crystal  symmetry  case  functional  remark  result
Zn3CSe  P3m1  -  PBE  -  calculated energy gap 0.00 eV
AlVSe4  I-4  -  PBEsol  doubtful: the gap is so narrow that the bands may be inverted  m_h* (harmonic average over directions) 0.557 mₑ
Ir2NbO8Ti  No. 44  -  PBEsol  -  heat of formation -1.91 eV/atom
ErZnPb  F-43m  +1.5% biaxial strain in the (001) plane  LDA  not the ground state  near-Fermi-level density of states (DOS, window half-width ≈ 0.2 eV) 5.425 states/eV per atom; Fermi velocity averaged over the Fermi surface 0.362 10⁵ m/s; spin polarization near the Fermi level -95.69 %; largest atomic spin magnetic moment 2.291 Bohr magnetons
HgMn3STe3  No. 156  -  LDA  -  spin polarization near the Fermi level -39.55 %; largest atomic spin magnetic moment 4.231 Bohr magnetons
Cl2CsIn  No. 63  -  r2SCAN  -  heat of formation -1.54 eV/atom
InNiSn  No. 8  -  PBEsol  doubtful  near-Fermi-level density of states (DOS, window half-width ≈ 0.2 eV) 0.420 states/eV per atom
Fe3MgSe4  No. 115  non-spin-polarized  rev-vdW-DF2  -  mean atomic volume 19.4 Å^3/atom
Al2GaP3  Imm2  -  PBEsol  -  calculated energy gap 1.46 eV
InLi7O4  No. 47  -  PBEsol  doubtful  lattice constant c 7.060 Å
CPb2SeTe5  No. 156  -  rev-vdW-DF2  -  heat of formation 0.37 eV/atom
ordered ZnS0.5Te0.5  No. 156  P3m1 atomic arrangement with 12% mixed pairs  PBE  -  heat of formation -0.57 eV/atom